When HCOOH adsorbed on bare Ir(111) (coverage 0.98 per nm², intact) is calculated with vdW-DF2, the shortest bond length between an O atom of the adsorbate and an Ir atom of the surface is 2.33 Å.